Calculated properties

WSe2 (R3m), on the lattice of WS2
functional: rev-vdW-DF2
mean nearest-neighbour distance: 2.508 angstrom
mean distance d_avg of the 3 nearest atoms from the Se site: 2.509 angstrom

Li₂AuSn (F4̄3m), on the lattice of Li2CuSn
functional: GGA-PBEsol
mean nearest-neighbour distance: 2.691 angstrom
mean distance d_avg of the 8 nearest atoms from the Au site: 2.691 angstrom

B3 aluminum phosphide, +3.6% shear strain between [110] and [001]
functional: GGA-PBEsol
mean nearest-neighbour distance: 2.354 angstrom
minimum first-shell distance around P: 2.354 angstrom
longest P–neighbour distance in the first coordination sphere: 2.384 angstrom

NbFeBi (F-43m), on the lattice of NbFeSb
functional: GGA-PBEsol
mean nearest-neighbour distance: 2.549 angstrom
mean distance d_avg of the 4 nearest atoms from the Bi site: 2.549 angstrom

face-centered cubic palladium, +2.25% biaxial strain in the (001) plane, other dimensions held
functional: GGA-PBEsol
mean nearest-neighbour distance: 2.771 angstrom
minimum first-shell distance around Pd: 2.771 angstrom
longest Pd–neighbour distance in the first coordination sphere: 2.802 angstrom

Rb₃As (rubidium arsenide) (P6₃/mmc), on the lattice of K3As
functional: GGA-PBEsol
mean nearest-neighbour distance: 3.355 angstrom
mean distance between the Rb site and its first-shell neighbors: 3.652 angstrom

HfTaCN (P4/mmm), on the lattice of TiTaCN
functional: GGA-PBEsol
mean nearest-neighbour distance: 2.166 angstrom
mean distance d_avg of the 6 nearest atoms from the Hf site: 2.166 angstrom

Ti₂Fe (I4/mcm), on the lattice of Zr2Fe
functional: GGA-PBEsol
mean nearest-neighbour distance: 2.657 angstrom
mean distance d_avg of the 4 nearest atoms from the Ti site: 2.657 angstrom

half-Heusler YNiSb, +3.6% biaxial strain in the (001) plane, other dimensions held
functional: GGA-PBEsol
mean nearest-neighbour distance: 2.781 angstrom
minimum first-shell distance around Ni: 2.781 angstrom
longest Ni–neighbour distance in the first coordination sphere: 2.781 angstrom

RuNbN₂ (P6̄m2), on the lattice of TaNbN2
functional: GGA-PBEsol
mean nearest-neighbour distance: 2.187 angstrom
mean distance d_avg of the 6 nearest atoms from the Ru site: 2.278 angstrom

Ta₃VC₄ (Cmmm), on the lattice of Ta3NbC4
functional: GGA-PBEsol
mean nearest-neighbour distance: 2.208 angstrom
mean distance d_avg of the 6 nearest atoms from the V site: 2.198 angstrom

TaWGe₄ (P4/mmm), on the lattice of TaWSi4
functional: GGA-PBEsol
mean nearest-neighbour distance: 2.631 angstrom
mean distance d_avg of the 10 nearest atoms from the Ge site: 2.646 angstrom